Computed values

crystal	symmetry	case	method	result
cubic BaMoO3	-	(110) biaxial strain, ε_∥ = +2%, ε_⊥ = 0	rev-vdW-DF2	energy relative to the unstrained cell 12.87 meV/atom; mean in-plane stress, positive in tension 7.802 GPa
Hf2Zr4CP5	P3m1	-	SevenNet-0 (machine-learned potential)	shear modulus (Hill average) 66.12 GPa; Young's modulus (Hill average) 171.4 GPa; elastic constant C11 226.0 GPa; elastic constant C12 83.83 GPa; elastic constant C13 112.6 GPa; elastic constant C33 191.7 GPa